Simulation summary

We ran r2SCAN meta-GGA on BaZn2(AsO4)2 (R-3) and found that its shear modulus of elasticity is 39 GPa and its tensile modulus is 98 GPa.
When the (15-1) surface of Mg10N (C2/m) is calculated with r2SCAN meta-GGA, the surface energy is 0.68 J m-2.
We ran r2SCAN meta-GGA on ReMnB2 (Pmc21) and found that its theoretical density is 11.64 g cm⁻³, its cohesive energy of the solid is 6.11 eV/atom and its DOS at the Fermi level is 0.34 per eV per atom.
When MgZnBe2S4 (I-4) is calculated with r2SCAN+rVV10, the theoretical density is 2.83 g cm⁻³, the decomposition energy (negative if stable) is 49 meV/atom and the cohesive energy of the solid is 4.18 eV/atom.
When SnGeO2 (P4mm) is calculated with r2SCAN meta-GGA, the theoretical minimum vertical gap between the valence and conduction bands is 2.38 eV.
We ran r2SCAN meta-GGA on Ba4HgSi (P21/m) and found that its shear modulus of elasticity is 9 GPa and its tensile modulus is 23 GPa.
We ran r2SCAN meta-GGA on Pd2Pt3Se5 (P-43m) and found that its atomic volume is 19.9 A^3/atom.
We ran r2SCAN meta-GGA on the (310) surface of Y3AlB (Pm-3m) and found that its surface energy is 1.18 J m-2.
We ran DFT (PBEsol) on the (20-23) surface of ThPt4Si (P6/mmm) and found that its surface energy is 1.59 J m-2.
We ran r2SCAN meta-GGA on Mg7Ga3 (P63mc) and found that its ΔEf is -0.08 eV/atom.
We ran G₀W₀@r2SCAN (with r2SCAN's spin-orbit coupling added) on Zr3SnO8 (Pmmm) and found that its theoretical direct QP gap (G₀W₀+SOC) is 4.58 eV and its theoretical G₀W₀+SOC gap difference Eg(direct) − Eg(fundamental) is 0.00 eV.
We ran HSE06 hybrid DFT on gallium(III) nitride (GaN) (R3m) and found that its theoretical bandgap energy is 3.13 eV. Experiment gives GaN (wurtzite, P63mc) a band gap of 3.4 eV (at Γ).
We ran r2SCAN+rVV10 on Co3Al2Ge (P-3m1) and found that its maximum local magnetic moment is 0.70 μ_B, its volume magnetization μ0M is 0.28 T, its unsigned degree of spin polarisation at EF is 45 % and its lowest energy among non-FM spin configurations, referenced to FM is 8 meV per magnetic atom.
We ran r2SCAN+rVV10 on Tl2SiS4 (P-1) and found that its dn_avg/dP is 74.29 10⁻³ per GPa, its maximum M2 (longitudinal acoustic mode) is 369.18 10⁻¹⁵ s³/kg and its maximum n⁷p²/(ρv) for Brillouin scattering is 5692.9 10⁻⁹ m² s/kg.
When CaHg2 (P6/mmm) (spin-orbit: if heavy) is calculated with Eliashberg theory (on r2SCAN's linear response, with PBEsol's spin-orbit correction), the ξ_clean (r²SCAN, incl. spin-orbit coupling correction, if any) is 2297 nm and the λ⟨ω²⟩ (r2SCAN, with any SOC correction) is 39 meV².
When ZrTi2B4C (R-3m) (spin-orbit: if heavy) is calculated with phonons alone in r2SCAN, at 300 K, the phonon-limited electrical resistivity at room temperature is 6.60 μΩ·cm and the conduction-electron mean free path at room temperature calculated with r2SCAN plus any correction for spin-orbit interaction is 41.1 nm.